Calculated properties

gaseous Mo(MeCp)2 (name: bis(methylcyclopentadienyl)molybdenum) was studied in G0W0@ωB97X-D3(BJ)//ωB97X-D3(BJ) (remark: not checked against measurements), where its binding energy of occupied level 19 (counted from the highest, with levels of like energy grouped) equals 16.5 eV, its binding energy of occupied level 20 (counted from the highest, with levels of like energy grouped) equals 17.4 eV, its binding energy of occupied level 21 (counted from the highest, with levels of like energy grouped) equals 17.8 eV, its binding energy of occupied level 22 (counted from the highest, with levels of like energy grouped) equals 21.2 eV, its binding energy of occupied level 23 (counted from the highest, with levels of like energy grouped) equals 22.2 eV and its binding energy of occupied level 24 (counted from the highest, with levels of like energy grouped) equals 23.7 eV.
Within r²SCAN with HSE06 band edges, P on the Be site (P<sub>Be</sub>) in bromellite (BeO) (remark: an unsure finite-size correction; the host's gap may be too narrow) is found to have a transition level above valence band (-3/-5) of 8.80 eV and a transition level below conduction band (-3/-5) of 0.77 eV.